compound; symmetry; functional; volume [Å³ per atom]
rhombohedral BaLuB₂O₆; R-3; SevenNet-0 (machine-learned potential); 14
Li3VTe4; P-43m; PBEsol; 34
monoclinic MgCdHgS₃; Cm; PET-MAD-S 1.6+D3(BJ) (machine-learned potential); 24
orthorhombic Hg₂MgSe₂Te; Immm; HSE06; 24
hexagonal LiPtGa; P6₃/mmc; MS0; 14
Hg3STe2; C2; PET-MAD-S 1.6 (machine-learned potential); 31
monoclinic KC₂N₂Br; C2/m; PBEsol; 24
rhombohedral Y₂N; R-3m; PET-MAD-S 1.6 (machine-learned potential); 22